compound	system	functional	remark	segregation energy from the TiSi₂ lattice interior, interstitial reference site (negative = stable segregation) [eV]
F interstitial at the (101) twin boundary of C54-type TiSi₂	most stable interstitial site, one solute atom per 0.80 nm², with a the shortest axis and c the longest	r²SCAN	not checked against measurements	-0.33
interstitial N at the metastable form of the coincidence interface of C54 TiSi2(001) with N-terminated wurtzite AlN(000-1)	most stable interstitial site, one solute atom per 0.79 nm², matched at 4:9 surface cells, rotated by 0.1°, AlN strained by 2.5% and 1.9%, with a the shortest axis and c the longest	r²SCAN	not checked against measurements; an idealized interface, with no sites tried inside the AlN; the clean interface may be only metastable	-2.60